LAK on r2SCAN geometries gives an O atom (bonded to 1 In, 1 Ga and 2 Zn; 3.66 Å from the defect) at interstitial H (charge -1; as a hydroxyl; nearest metals Ga at 2.7 Å, In at 2.8 Å, In at 2.8 Å, Zn at 2.9 Å and In at 2.9 Å) in amorphous InGaZnO4 (remark: such values missed their lab check; a learned potential made the glass; it may ionize in a larger cell; metals trap two of the electrons, and in HSE06 such forms are almost never as stable as charge +1) a nuclear quadrupole coupling constant C_Q of ¹⁷O of -1.46 MHz.